Relaxed structures from a DFT study of interstitial O near the interface of amorphous HfO2 on amorphous InGaZnO4

They can include metastable forms and reference structures, such as a clean host or a free molecule. Learned potentials proposed many of the starting structures, and made any amorphous part.

A periodic cell (Ga20Hf40In20O161Zn20), relaxed in r2SCAN:
261
Lattice="11 0 0 0 11 0 0 0 26.3517" pbc="T T T"
O 7.853 1.039 0.054
O 6.049 8.394 0.098
In 1.722 9.317 0.222
O 4.369 5.711 0.441
O 5.175 0.087 0.458
Ga 0.878 4.348 0.718
O 3.437 8.274 0.675
In 9.51 2.182 0.883
O 10.383 5.606 0.906
Zn 5.253 2.022 0.993
O 0.222 7.975 1.115
O 7.622 9.781 1.536
Zn 7.006 7.54 1.596
O 7.198 5.456 1.684
In 4.845 9.584 1.825
O 0.768 10.308 1.845
In 1.9 1.06 1.914
In 9.71 9.6 1.856
O 0.78 2.867 1.993
O 1.855 5.386 1.979
Zn 7.283 0.607 2.074
O 3.683 2.171 2.193
In 3.645 6.623 2.211
Ga 9.001 5.535 2.271
O 8.817 7.488 2.3
O 6.643 2.443 2.352
Ga 0.664 6.788 2.469
O 9.28 0.855 2.616
O 9.235 3.677 2.657
O 5.375 7.77 2.772
O 3.223 10.47 2.842
Zn 2.968 3.794 2.884
Zn 6.188 4.233 2.856
O 1.994 7.842 3.143
O 5.864 10.885 3.403
O 4.525 4.917 3.457
O 10.478 5.954 3.649
Ga 1.632 9.636 3.578
Zn 4.255 0.971 3.723
In 0.131 3.874 3.796
Zn 8.151 2.482 3.86
O 10.37 9.336 3.923
O 1.258 0.662 4.082
O 7.695 6.021 4.465
In 9.16 7.647 4.514
In 10.229 0.427 4.589
O 2.032 4.026 4.575
In 5.824 7.223 4.732
Ga 6.866 10.419 4.844
O 3.713 6.874 4.966
O 7.323 8.689 4.98
O 6.79 3.286 5.062
O 8.206 0.718 5.205
O 10.229 2.662 5.191
O 3.785 1.778 5.404
O 2.114 9.491 5.439
In 3.68 4.85 5.537
Ga 7.31 4.859 5.841
In 2.059 0.675 6.078
Zn 5.47 2.192 6.12
Ga 3.057 8.078 6.145
O 6.036 0.149 6.336
O 5.691 5.655 6.298
O 9.971 7.584 6.451
O 0.019 10.808 6.492
O 4.807 8.56 6.716
Zn 0.434 8.866 6.753
Ga 10.649 3.128 6.937
Ga 7.806 1.011 7.08
O 0.176 4.848 7.274
O 8.434 4.923 7.284
O 1.876 7.518 7.42
Ga 9.838 6.137 7.542
Ga 4.953 10.216 7.511
O 1.03 1.99 7.609
O 3.324 4.532 7.563
O 9.236 2.187 7.733
Zn 5.66 7.049 7.68
O 3.226 10.851 7.722
O 6.525 2.252 7.776
Zn 1.784 5.682 8.07
O 8.558 10.636 8.05
In 10.464 0.477 8.455
O 7.309 7.309 8.619
O 0.675 9.644 8.837
In 7.835 3.571 8.898
Zn 2.193 2.407 9.031
O 5.885 10.47 9.049
Ga 4.313 4.624 9.193
O 4.587 6.569 9.206
In 7.673 9.217 9.227
Ga 2.446 10.121 9.248
O 10.419 6.727 9.25
Zn 5.671 1.516 9.516
O 4.018 2.767 9.564
O 6.16 4.585 9.824
O 9.565 4.056 9.917
O 2.524 5.493 10.049
Ga 0.011 8.354 10.003
O 3.702 9.009 9.975
O 2.119 0.569 10.297
O 10.124 0.992 10.486
O 7.378 2.169 10.462
In 6.41 6.624 10.488
Ga 3.259 7.229 10.482
O 9.383 9.028 10.532
Ga 9.751 5.693 10.682
O 1.442 2.972 10.797
O 1.49 7.917 11.047
O 6.565 8.794 11.052
Ga 5.014 9.887 11.062
O 5.041 0.713 11.197
In 8.284 0.629 11.53
In 10.473 2.928 11.513
O 8.266 6.379 11.483
Zn 0.729 0.288 11.618
In 3.406 1.892 11.563
Ga 1.867 4.605 11.592
O 0.115 5.236 11.835
O 4.62 6.763 11.866
Zn 6.969 3.251 12.09
O 3.538 3.955 12.162
In 8.69 8.305 12.453
O 0.269 9.78 12.619
O 8.897 3.751 12.676
O 4.319 9.482 12.758
Ga 4.502 5.267 12.915
Ga 1.08 8.176 12.943
O 7.136 1.581 13.049
O 8.351 10.282 13.03
O 10.741 1.44 13.062
O 2.58 0.98 13.251
O 6.181 4.536 13.269
O 10.425 7.332 13.335
O 2.056 6.529 13.389
O 1.148 3.787 13.53
Zn 5.53 8.249 13.457
O 7.236 7.618 13.764
O 9.248 4.552 13.856
Zn 7.682 5.822 13.871
Zn 10.138 10.632 13.935
Hf 0.236 5.557 14.042
Zn 3.236 10.278 14.093
Hf 1.276 2.006 14.406
O 1.851 8.724 14.686
Hf 7.211 0.858 14.842
O 4.206 5.426 14.756
O 5.481 2.189 15.256
Hf 2.957 7.052 15.277
O 4.698 8.095 15.294
O 0.523 0.189 15.462
Hf 5.602 4.162 15.464
O 8.815 10.775 15.497
O 8.297 2.302 15.761
O 7.295 5.135 15.756
O 1.58 5.575 15.789
O 10.109 5.82 15.778
O 5.846 10.701 15.796
O 2.715 2.458 15.862
O 10.959 2.697 15.902
O 3.158 10.63 16.005
Hf 9.109 4.13 16.263
Hf 9.905 1.041 16.577
Hf 4.339 1.142 16.599
Hf 1.272 9.663 16.684
Hf 5.774 8.902 16.801
O 7.465 7.94 16.935
O 2.336 7.781 17.128
O 10.718 8.15 17.073
O 5.326 4.28 17.396
Hf 0.503 6.308 17.382
Hf 1.675 3.261 17.468
O 10.807 4.26 17.642
O 10.449 10.518 17.834
O 5.02 7.32 17.933
O 5.767 1.41 18.048
O 8.263 4.524 18.02
Hf 8.995 8.688 18.132
Hf 6.706 6.025 18.167
O 9.276 1.909 18.308
O 3.389 2.228 18.282
O 2.202 10.225 18.332
O 2.034 5.087 18.511
O 5.028 9.861 18.516
O 7.902 10.332 18.549
O 0.944 1.92 18.678
Hf 3.483 8.447 19.026
Hf 5.158 3.156 19.167
O 8.085 7.117 19.203
Hf 9.797 3.704 19.34
O 10.552 6.076 19.302
Hf 9.638 0.354 19.647
Hf 6.26 0.199 19.737
Hf 2.491 0.778 19.709
O 5.824 5.235 19.746
O 1.626 7.735 19.703
O 9.937 8.883 19.97
O 6.792 2.451 20.161
Hf 1.349 5.725 20.345
O 4.503 1.226 20.377
O 0.483 0.113 20.619
O 8.628 4.723 20.583
O 2.949 9.879 20.615
O 0.397 3.988 20.725
O 4.226 7.554 20.664
O 9.663 2.136 20.774
O 4.11 3.792 20.795
O 8.065 0.125 20.906
Hf 9.229 6.655 20.918
Hf 0.749 9.07 21.056
O 2.225 1.956 21.39
O 5.943 9.884 21.442
Hf 4.643 5.683 21.601
Hf 7.464 3.505 21.733
O 0.131 6.982 21.744
O 7.87 7.803 21.849
Hf 0.343 2.201 21.889
O 2.51 5.884 21.972
Hf 4.08 2.296 22.323
O 6.489 5.178 22.304
Hf 4.149 9.188 22.261
Hf 7.867 9.751 22.393
O 2.051 8.641 22.608
O 10.044 9.523 22.566
O 3.992 0.188 22.837
O 6.11 2.38 22.873
O 8.945 5.66 22.886
O 5.065 7.366 23.095
O 4.128 4.264 23.216
O 8.653 2.902 23.259
Hf 1.51 6.912 23.447
O 0.591 0.789 23.459
O 0.366 3.374 23.523
Hf 7.231 6.709 23.564
O 8.493 0.098 24.004
O 7.244 8.74 24.117
O 3.23 2.089 24.285
Hf 9.671 4.404 24.347
Hf 10.372 10.397 24.374
O 3.929 9.245 24.516
O 6.1 0.278 24.553
Hf 7.266 1.982 24.587
O 0.074 6.001 24.616
O 2.94 6.318 24.699
Hf 4.102 0.222 24.865
O 5.872 5.815 24.886
O 0.587 8.613 24.885
Hf 1.182 2.046 25.013
Hf 4.006 4.337 25.185
O 8.46 6.327 25.291
Hf 4.563 7.404 25.328
O 8.239 3.576 25.637
O 5.562 3.03 25.703
Hf 7.255 10.013 25.788
O 10.762 0.799 25.916
O 10.742 3.346 25.933
Hf 10.14 7.262 25.886
O 9.283 9.242 25.912
O 2.258 3.676 26.006
O 2.364 0.387 26.112
Zn 6.914 4.883 26.228

A periodic cell (Ga20Hf40In20O161Zn20), relaxed in r2SCAN:
261
Lattice="11 0 0 0 11 0 0 0 26.3517" pbc="T T T"
O 7.858 1.033 0.063
O 6.046 8.396 0.11
In 1.719 9.314 0.229
O 4.384 5.705 0.435
O 5.17 0.091 0.47
Ga 0.884 4.345 0.718
O 3.434 8.265 0.671
In 9.51 2.179 0.874
O 10.39 5.609 0.903
Zn 5.232 2.028 0.991
O 0.21 7.973 1.123
O 7.627 9.776 1.54
Zn 6.99 7.524 1.6
O 7.189 5.447 1.691
In 4.835 9.573 1.82
In 1.888 1.054 1.902
In 9.701 9.576 1.859
O 0.751 10.305 1.855
O 0.779 2.865 1.999
O 1.852 5.38 1.991
Zn 7.262 0.603 2.06
O 3.665 2.168 2.201
Ga 9.001 5.532 2.25
In 3.642 6.61 2.195
O 8.796 7.475 2.319
O 6.622 2.44 2.35
Ga 0.658 6.783 2.475
O 9.251 0.884 2.647
O 9.233 3.682 2.645
O 5.36 7.76 2.785
O 3.207 10.461 2.843
Zn 2.951 3.785 2.908
Zn 6.179 4.229 2.875
O 1.989 7.84 3.145
O 5.854 10.876 3.404
O 4.51 4.907 3.474
Ga 1.619 9.632 3.58
Zn 4.24 0.956 3.715
O 10.47 5.952 3.655
Zn 8.142 2.47 3.826
In 0.112 3.868 3.791
O 10.339 9.326 3.937
O 1.23 0.652 4.092
O 7.679 6.017 4.518
In 9.135 7.634 4.526
In 10.201 0.415 4.597
O 2.002 4.02 4.602
In 5.797 7.207 4.748
Ga 6.848 10.41 4.851
O 6.788 3.289 5.033
O 3.682 6.851 4.986
O 7.296 8.679 5.004
O 8.185 0.707 5.238
O 10.206 2.672 5.205
O 3.753 1.766 5.392
O 2.069 9.475 5.449
In 3.661 4.83 5.56
Ga 7.286 4.837 5.873
In 2.023 0.674 6.081
Zn 5.448 2.19 6.065
Ga 3.01 8.056 6.148
O 5.994 0.137 6.334
O 5.664 5.631 6.32
O 9.931 7.575 6.484
O 10.97 10.811 6.518
O 4.765 8.528 6.726
Zn 0.39 8.872 6.76
Ga 10.634 3.124 6.94
Ga 7.767 1.029 7.09
O 0.098 4.833 7.409
O 8.366 4.929 7.367
O 1.828 7.515 7.437
Ga 4.893 10.198 7.481
O 0.998 1.982 7.615
O 3.297 4.526 7.59
Ga 9.771 6.152 7.596
O 6.484 2.292 7.713
Zn 5.624 7.024 7.698
O 3.167 10.829 7.718
O 9.211 2.225 7.783
Zn 1.763 5.674 8.072
O 8.5 10.676 8.109
In 10.42 0.493 8.49
O 7.268 7.304 8.662
In 7.79 3.544 8.926
O 0.608 9.643 8.862
O 5.797 10.46 9.034
Zn 2.101 2.384 9.086
O 4.577 6.514 9.227
In 7.607 9.228 9.248
Ga 2.394 10.088 9.243
Ga 4.251 4.594 9.264
O 10.298 6.718 9.331
Zn 5.561 1.453 9.436
O 3.962 2.714 9.539
O 3.668 8.983 9.944
O 6.124 4.528 10.009
O 2.475 5.488 10.049
Ga 10.944 8.364 10.043
O 2.115 0.531 10.323
O 7.222 2.052 10.32
O 9.159 4.032 10.444
O 10.098 1.055 10.526
In 6.371 6.639 10.534
Ga 3.218 7.222 10.49
O 9.319 9.067 10.567
O 1.335 2.935 10.826
Ga 9.684 5.746 10.811
O 1.449 7.944 11.047
O 6.512 8.817 11.062
Ga 4.954 9.885 11.056
O 5.084 0.708 11.259
In 8.226 0.663 11.438
Zn 0.674 0.309 11.599
In 3.409 1.859 11.559
Ga 1.852 4.548 11.587
O 8.211 6.469 11.621
In 10.399 2.983 11.797
O 0.117 5.238 11.838
Zn 6.766 3.33 11.852
O 4.574 6.8 11.851
O 3.603 3.961 12.002
In 8.732 8.45 12.553
O 0.155 9.769 12.586
O 4.23 9.457 12.725
Ga 4.418 5.303 12.888
O 7.661 2.003 12.979
Ga 1.081 8.212 12.953
O 10.915 1.458 13.118
O 8.237 10.451 13.062
O 6.113 4.596 13.186
O 2.73 0.981 13.302
O 10.43 7.325 13.334
O 2.088 6.594 13.379
O 1.373 3.846 13.498
Zn 5.542 8.358 13.451
Zn 7.523 5.965 13.698
O 9.904 4 13.798
O 7.25 7.786 13.842
Zn 10.244 10.714 13.984
O 8.554 4.415 14.106
Hf 0.31 5.586 14.077
Zn 3.305 10.283 14.163
Hf 1.487 2.076 14.436
Hf 7.419 0.978 14.716
O 4.171 5.484 14.717
O 1.86 8.778 14.683
O 5.688 2.247 15.149
Hf 2.986 7.12 15.279
O 4.709 8.181 15.271
O 0.659 0.187 15.471
Hf 5.54 4.215 15.457
O 8.97 10.873 15.465
O 6.043 10.788 15.716
O 8.482 2.329 15.823
O 2.966 2.597 15.822
O 1.619 5.618 15.78
O 10.138 5.908 15.769
O 7.112 5.329 15.9
O 0.307 2.631 15.999
O 3.325 10.675 16.058
Hf 8.984 4.293 16.189
Hf 4.508 1.217 16.544
Hf 10.052 1.128 16.617
Hf 1.282 9.67 16.715
Hf 5.807 9.013 16.761
O 7.494 8.06 16.921
O 2.372 7.814 17.125
O 10.755 8.18 17.09
O 5.187 4.192 17.361
Hf 0.506 6.307 17.372
Hf 1.754 3.274 17.463
O 10.793 4.274 17.573
O 10.487 10.544 17.849
O 5.043 7.37 17.876
O 8.233 4.551 18.013
O 5.845 1.432 18.051
Hf 6.705 6.079 18.113
Hf 9.022 8.729 18.133
O 9.321 1.915 18.343
O 3.428 2.172 18.264
O 2.222 10.224 18.349
O 2.033 5.102 18.495
O 5.085 9.889 18.518
O 7.952 10.372 18.595
O 0.99 1.967 18.71
Hf 3.522 8.469 19.007
Hf 5.179 3.161 19.17
O 8.093 7.139 19.165
Hf 9.818 3.736 19.293
O 10.568 6.079 19.285
Hf 9.647 0.385 19.672
Hf 2.529 0.796 19.695
O 5.803 5.24 19.678
O 1.66 7.746 19.699
Hf 6.298 0.219 19.756
O 9.957 8.852 19.984
O 6.822 2.467 20.174
Hf 1.368 5.739 20.337
O 4.54 1.242 20.382
O 0.494 0.121 20.623
O 8.644 4.745 20.551
O 4.26 7.561 20.644
O 2.987 9.889 20.615
O 0.415 4.005 20.713
O 9.665 2.178 20.792
O 4.111 3.797 20.785
Hf 9.242 6.671 20.887
O 8.087 0.149 20.951
Hf 0.776 9.077 21.041
O 2.253 1.953 21.396
O 5.968 9.887 21.447
Hf 4.666 5.684 21.565
Hf 7.534 3.503 21.73
O 0.147 6.979 21.735
O 7.885 7.798 21.847
Hf 0.368 2.227 21.875
O 2.536 5.894 21.961
Hf 4.107 2.304 22.32
O 6.508 5.173 22.266
Hf 4.171 9.191 22.25
Hf 7.884 9.745 22.403
O 2.066 8.645 22.603
O 10.053 9.521 22.576
O 4.013 0.193 22.839
O 6.144 2.393 22.876
O 8.952 5.631 22.871
O 5.079 7.359 23.084
O 4.147 4.264 23.205
O 8.686 2.886 23.284
Hf 1.528 6.911 23.431
O 0.593 0.801 23.458
O 0.39 3.387 23.521
Hf 7.243 6.693 23.546
O 8.498 0.087 24.023
O 7.248 8.726 24.123
O 3.248 2.097 24.293
Hf 9.679 4.41 24.353
Hf 10.387 10.402 24.372
O 3.947 9.242 24.511
O 6.107 0.279 24.565
Hf 7.28 1.981 24.587
O 0.092 6.005 24.608
O 2.953 6.314 24.694
Hf 4.109 0.219 24.864
O 5.888 5.812 24.878
O 0.598 8.62 24.887
Hf 1.189 2.053 25.004
Hf 4.007 4.334 25.17
O 8.483 6.318 25.274
Hf 4.578 7.401 25.31
O 5.571 3.043 25.713
O 8.245 3.575 25.651
Hf 7.266 10.006 25.787
O 10.773 0.807 25.924
O 10.751 3.348 25.933
Hf 10.152 7.264 25.87
O 9.291 9.238 25.914
O 2.266 3.677 26.01
O 2.368 0.378 26.114
Zn 6.885 4.85 26.238

A periodic cell (Ga20Hf40In20O161Zn20, charge +1, net moment 1 μB), relaxed in r2SCAN:
261
Lattice="11 0 0 0 11 0 0 0 26.3517" pbc="T T T"
O 7.859 1.035 0.053
O 6.045 8.396 0.111
In 1.718 9.319 0.23
O 4.365 5.704 0.441
O 5.174 0.087 0.465
Ga 0.881 4.344 0.724
O 3.429 8.27 0.676
In 9.51 2.178 0.878
O 10.389 5.608 0.895
Zn 5.242 2.024 0.993
O 0.21 7.975 1.127
O 7.626 9.78 1.542
Zn 6.981 7.513 1.602
O 7.183 5.441 1.687
In 4.843 9.575 1.827
In 1.899 1.056 1.913
In 9.703 9.581 1.862
O 0.76 10.304 1.857
O 0.78 2.859 1.996
O 1.841 5.374 2.009
Zn 7.271 0.603 2.074
O 3.677 2.173 2.206
Ga 8.998 5.528 2.235
In 3.635 6.607 2.201
O 6.638 2.44 2.341
O 8.79 7.471 2.311
Ga 0.656 6.79 2.486
O 9.264 0.875 2.635
O 9.238 3.682 2.628
O 5.35 7.757 2.789
O 3.222 10.466 2.844
Zn 2.968 3.788 2.921
Zn 6.178 4.22 2.876
O 1.997 7.834 3.158
O 5.859 10.876 3.409
O 4.519 4.913 3.493
Ga 1.641 9.632 3.58
Zn 4.253 0.967 3.72
O 10.459 5.951 3.652
Zn 8.171 2.468 3.83
In 0.12 3.876 3.78
O 10.338 9.318 3.933
O 1.252 0.643 4.089
O 7.641 6.011 4.511
In 9.121 7.629 4.518
In 10.22 0.408 4.584
O 2.008 3.999 4.614
In 5.782 7.175 4.745
Ga 6.854 10.389 4.849
O 6.802 3.26 5.029
O 3.684 6.823 5.028
O 7.281 8.654 5.005
O 8.201 0.676 5.223
O 10.194 2.665 5.166
O 3.775 1.784 5.407
O 2.111 9.475 5.45
In 3.644 4.802 5.598
Ga 7.273 4.818 5.857
In 2.057 0.654 6.077
Zn 5.49 2.158 6.067
Ga 3.038 8.061 6.169
O 6.015 0.122 6.34
O 5.638 5.564 6.365
O 9.946 7.57 6.461
O 0.012 10.803 6.495
Zn 0.404 8.861 6.748
O 4.791 8.517 6.754
Ga 10.642 3.116 6.901
Ga 7.811 0.993 7.078
O 0.142 4.83 7.329
O 8.395 4.918 7.308
O 1.851 7.524 7.448
Ga 4.929 10.189 7.508
O 1.036 1.998 7.572
Ga 9.805 6.131 7.554
O 9.247 2.182 7.739
O 6.527 2.259 7.727
O 3.222 4.454 7.672
Zn 5.68 7.019 7.697
O 3.211 10.843 7.744
Zn 1.731 5.727 8.128
O 8.557 10.636 8.076
In 10.481 0.476 8.452
Zn 2.295 2.781 8.735
O 7.323 7.276 8.657
O 0.653 9.623 8.83
In 7.832 3.543 8.875
O 5.865 10.447 9.046
O 4.637 6.509 9.244
In 7.667 9.206 9.229
Ga 4.337 4.626 9.3
O 10.427 6.706 9.271
Ga 2.425 10.099 9.259
Zn 5.644 1.457 9.45
O 4.061 2.752 9.533
O 9.472 4.045 10.029
O 6.194 4.526 10.045
Ga 0.002 8.35 10.01
O 3.713 8.978 9.95
O 2.513 5.545 10.081
O 7.333 2.092 10.347
O 2.069 0.42 10.431
O 10.104 0.956 10.485
Ga 3.271 7.245 10.532
O 9.366 9.008 10.544
O 1.497 2.995 10.631
In 6.436 6.64 10.552
Ga 9.755 5.709 10.716
Ga 5.009 9.892 11.047
O 1.475 7.965 11.094
O 6.562 8.799 11.055
O 5.047 0.724 11.205
In 10.561 2.86 11.423
In 8.234 0.665 11.498
In 3.321 1.835 11.459
Ga 1.886 4.572 11.58
O 8.289 6.388 11.563
Zn 0.653 0.159 11.661
Zn 6.705 3.31 11.83
O 0.113 5.15 11.835
O 4.615 6.78 11.893
O 3.582 3.941 12.084
In 8.763 8.378 12.507
O 8.893 3.726 12.688
O 4.33 9.486 12.747
O 0.043 9.688 12.667
Ga 4.467 5.27 12.924
O 10.763 1.449 13.036
O 7.273 1.827 13.011
Ga 1.049 8.162 12.979
O 8.215 10.382 13.054
O 2.598 0.974 13.244
O 6.173 4.566 13.221
O 10.434 7.233 13.344
O 2.076 6.506 13.396
O 1.222 3.751 13.489
Zn 5.578 8.305 13.464
O 9.222 4.512 13.723
Zn 7.625 5.866 13.819
O 7.29 7.693 13.792
Zn 10.082 10.702 13.973
Hf 0.321 5.508 14.056
Zn 3.278 10.29 14.093
Hf 1.325 1.981 14.419
O 1.867 8.732 14.65
Hf 7.236 0.891 14.758
O 4.22 5.425 14.767
O 5.502 2.193 15.216
Hf 2.987 7.069 15.282
O 4.721 8.112 15.288
Hf 5.639 4.163 15.443
O 0.535 0.202 15.451
O 8.811 10.805 15.495
O 8.314 2.317 15.726
O 7.355 5.109 15.672
O 10.139 5.761 15.741
O 1.616 5.57 15.797
O 5.884 10.725 15.751
O 2.742 2.467 15.857
O 10.973 2.717 15.88
O 3.176 10.638 16.001
Hf 9.108 4.129 16.314
Hf 4.376 1.148 16.587
Hf 9.918 1.066 16.579
Hf 1.275 9.673 16.689
Hf 5.797 8.936 16.795
O 7.471 7.943 16.942
O 2.34 7.797 17.11
O 10.721 8.144 17.058
O 5.389 4.303 17.379
Hf 0.515 6.308 17.384
Hf 1.699 3.275 17.467
O 10.823 4.264 17.657
O 10.463 10.527 17.813
O 5.026 7.35 17.926
O 5.788 1.43 18.035
O 8.262 4.56 18.03
Hf 9.005 8.696 18.135
Hf 6.696 6.065 18.198
O 9.288 1.936 18.296
O 3.412 2.251 18.272
O 2.206 10.233 18.327
O 2.046 5.107 18.51
O 5.035 9.892 18.494
O 7.912 10.343 18.533
O 0.965 1.919 18.653
Hf 3.493 8.466 19.028
Hf 5.174 3.172 19.162
O 8.091 7.142 19.222
O 10.556 6.091 19.3
Hf 9.816 3.717 19.362
Hf 9.654 0.356 19.644
Hf 6.275 0.216 19.736
Hf 2.509 0.792 19.703
O 1.634 7.75 19.693
O 5.817 5.265 19.755
O 9.951 8.929 19.959
O 6.804 2.466 20.159
Hf 1.358 5.745 20.348
O 4.518 1.237 20.366
O 0.499 0.128 20.615
O 8.631 4.731 20.585
O 2.964 9.896 20.608
O 0.411 3.999 20.724
O 4.233 7.571 20.662
O 9.686 2.138 20.766
O 4.13 3.798 20.794
O 8.079 0.132 20.898
Hf 9.234 6.657 20.934
Hf 0.759 9.087 21.056
O 2.238 1.967 21.382
O 5.954 9.898 21.434
Hf 4.644 5.696 21.611
Hf 7.464 3.517 21.744
O 0.139 6.998 21.739
Hf 0.358 2.201 21.894
O 7.881 7.811 21.857
O 2.516 5.898 21.973
Hf 4.09 2.305 22.324
O 6.492 5.187 22.309
Hf 4.158 9.199 22.262
Hf 7.872 9.76 22.393
O 2.061 8.654 22.603
O 10.053 9.532 22.562
O 4 0.198 22.837
O 6.118 2.383 22.875
O 8.95 5.662 22.885
O 5.067 7.372 23.095
O 4.129 4.27 23.214
O 8.663 2.906 23.255
O 0.601 0.791 23.459
O 0.374 3.377 23.524
Hf 1.516 6.927 23.452
Hf 7.237 6.715 23.573
O 8.499 0.106 23.999
O 7.242 8.748 24.118
O 3.238 2.098 24.29
Hf 9.677 4.406 24.35
Hf 10.376 10.402 24.375
O 3.937 9.25 24.515
O 6.103 0.281 24.559
Hf 7.279 1.978 24.586
O 0.079 6.006 24.607
O 2.942 6.322 24.699
Hf 4.106 0.226 24.869
O 5.876 5.824 24.892
O 0.594 8.616 24.886
Hf 1.187 2.05 25.015
Hf 4.001 4.336 25.184
O 8.468 6.332 25.289
Hf 4.564 7.408 25.327
O 8.242 3.576 25.634
O 5.566 3.042 25.71
Hf 7.256 10.012 25.795
O 10.767 0.8 25.916
O 10.745 3.346 25.933
Hf 10.146 7.265 25.879
O 9.286 9.243 25.909
O 2.259 3.678 26.012
O 2.366 0.387 26.118
Zn 6.885 4.848 26.235
